First-principles data

compound; symmetry; case; method; remark; result; experiment
Na5PH2; P4/mmm; -; PBE+D3(BJ); -; lowest optical phonon at the zone centre (negative if imaginary) 109.2 cm⁻¹; -
ordered Sn0.2Si0.8C; P3m1; -3.6% biaxial strain in the (0001) plane; PET-OMat-S (machine-learned potential); -; lowest optical phonon at the zone centre (negative if imaginary) 112.3 cm⁻¹; -
MgMnF4; Cmmm; -; PET-OMat-S (machine-learned potential); -; lowest optical phonon at the zone centre (negative if imaginary) 30.92 cm⁻¹; -
NiCu7; Fm-3m; -; PET-OMat-S (machine-learned potential); -; lowest optical phonon at the zone centre (negative if imaginary) 117.6 cm⁻¹; -
BaPtZnGa; R3m; -; PET-OMAD-S (machine-learned potential); -; lowest optical phonon at the zone centre (negative if imaginary) 56.26 cm⁻¹; -
Al8As7Bi; Pmm2; -; PET-OMat-S (machine-learned potential); -; lowest optical phonon at the zone centre (negative if imaginary) 43.24 cm⁻¹; -
WPt; P4/mmm; -3% uniaxial strain along [110]; PBE; -; lowest optical phonon at the zone centre (negative if imaginary) 91.99 cm⁻¹; -
K2PtBr4 (potassium tetrabromoplatinate); P4/mmm; -; PBE; -; lowest optical phonon at the zone centre (negative if imaginary) 42.77 cm⁻¹; -
ordered Sn0.25Si0.75O2; C2; -; rigid-ion Morse (force field); -; lowest optical phonon at the zone centre (negative if imaginary) 87.31 cm⁻¹; -
SiGe; R-3m; -0.5% biaxial strain in the (11-20) plane; LDA; -; lowest optical phonon at the zone centre (negative if imaginary) 77.48 cm⁻¹; -
Hg3S2Se; C2; -; MACE-MPA-0+D3(BJ) (machine-learned potential); -; lowest optical phonon at the zone centre (negative if imaginary) 30.61 cm⁻¹; -
SiO2 (silicon dioxide); P6_322; +1.2% biaxial strain in the (0001) plane; non-SCC DFTB (tight binding); -; lowest optical phonon at the zone centre (negative if imaginary) -30.16 cm⁻¹; -
anti-Ruddlesden-Popper Ca4Sb2O; -; -; LDA; -; lowest optical phonon at the zone centre (negative if imaginary) 82.09 cm⁻¹; -
PbZrO3 (lead zirconium oxide); P4mm; -; PBEsol; -; lowest optical phonon at the zone centre (negative if imaginary) -54.02 cm⁻¹; -
Pt2NiCu3; Cm; -; SevenNet-0 (machine-learned potential); -; lowest optical phonon at the zone centre (negative if imaginary) 53.85 cm⁻¹; -
In4Sb3P; P-43m; -; r2SCAN; -; lowest optical phonon at the zone centre (negative if imaginary) 44.73 cm⁻¹; -
rock-salt aluminum nitride; -; -1% biaxial strain in the (111) plane; PBEsol; -; "lowest optical phonon at the zone centre (negative if imaginary) 487.2 cm⁻¹; mean electronic relative permittivity 5.096; long-wavelength refractive index (mean over directions) 2.257; birefringence (extraordinary less ordinary index) 0.015"; unstrained AlN (P63mc): electronic permittivity = 4.6, refractive index = 2.1
ScBi2FeO6; R3; +1.5% uniaxial strain along [0001]; PET-OMat-S (machine-learned potential); not the ground state; lowest optical phonon at the zone centre (negative if imaginary) 79.03 cm⁻¹; -
wurtzite aluminum arsenide; P6_3mc; -; CHGNet 0.3.0 (machine-learned potential); -; lowest optical phonon at the zone centre (negative if imaginary) 51.40 cm⁻¹; -
ordered Hf0.5Zr0.5SSe; Pm; +1.6% uniaxial strain along [010]; PET-OMat-S+D3(BJ) (machine-learned potential); -; lowest optical phonon at the zone centre (negative if imaginary) 67.74 cm⁻¹; -
Al2TeSe; R3m; -; MACE-MPA-0+D3(BJ) (machine-learned potential); -; lowest optical phonon at the zone centre (negative if imaginary) 59.19 cm⁻¹; -
HgMgSe2; P3m1; -; PBEsol; -; lowest optical phonon at the zone centre (negative if imaginary) 31.61 cm⁻¹; -
YSc2InN4; P4mm; -; PET-MAD-S 1.6 (machine-learned potential); -; lowest optical phonon at the zone centre (negative if imaginary) 113.8 cm⁻¹; -
ZrSiC2; P6_3mc; -; MACE-MPA-0 (machine-learned potential); -; lowest optical phonon at the zone centre (negative if imaginary) -55.20 cm⁻¹; -